Simulation summary

1. ordered Mg0.125Zn0.875Se [F-43m, cubic], point defect W_Zn, an ordered alloy, on the 4b site with 4 Se neighbours at a mean 2.47 Å: DD-RSH-CAM nearest-neighbor W-Se distance (charge state -1) 2.54 Å, off-center distance of the W dopant, charge state -1 0.15 Å
2. α-As2Se3, point defect W_As, on the 4e site with 3 Se neighbours at a mean 2.43 Å: r2SCAN+rVV10 nearest-neighbor W-Se distance (charge state +3) 2.28 Å, off-center distance of the W dopant, charge state +3 0.78 Å, nearest-neighbor W-Se distance (charge state +2) 2.29 Å, off-center distance of the W dopant, charge state +2 0.81 Å, nearest-neighbor W-Se distance (charge state 0) 2.41 Å, off-center distance of the W dopant, charge state 0 0.88 Å